DFT results

[optB88-vdW] 1T-hafnium disulfide, isolated sheet, layer count 1: IP = 6.78 eV